{"compound": "α-cristobalite SiO2(101) surface with 4.9 single silanol groups per nm²", "system": "band of the Mo-O stretch of O bonded to Mo and Si (mixed with the Si-O stretch of O bonded to Mo and Si; bend of OH bonded to Si; one mode per cell) at the reacting site before the step O-MoCl4* + BEt3 → O-MoEtCl3* + BEt2Cl (earlier: MoCl5 binds at O-H and loses Cl as HCl), cell area 1.6 nm²", "method": "r2SCAN+rVV10", "remark": "not checked against measurements", "IR band intensity per simulation cell (electric field along the surface normal) [km/mol]": 310}
{"compound": "β-Si3N4(0001) with 6.0 NH2 and 6.0 NH per nm²", "system": "band of the antisymmetric Si-N stretch of NH bonded to two Si (the lower in wavenumber of 2 such; one mode per cell) at the reacting site after the step N-H* + Si(nPr)Cl3 → N-Si(nPr)Cl2* + HCl, 1.5 nm² cell", "method": "PBEsol", "remark": "not checked against measurements; the product may have lower forms; less sure, as it couples to atoms that were held; rough, from few k-points", "absolute IR intensity A per cell (E ∥ surface, both directions summed) [km/mol]": 430}
{"compound": "hydrogen-terminated silicon (100)-(2×1) with one hydrogen atom at each end of every dimer", "system": "band of the antisymmetric Si-O stretch of O bonded to C and Si (mixed with the O-C stretch of CH3 bonded to O; one mode per cell) at the reacting site after the step Si-H* + Si(nPr)(OMe)3 → Si-Si(nPr)(OMe)2* + MeOH, cell area 1.2 nm²", "method": "PBEsol", "remark": "not checked against measurements; the product may have lower forms; rough, from few k-points", "absolute IR intensity A per cell (E ∥ surface, both directions summed) [km/mol]": 91}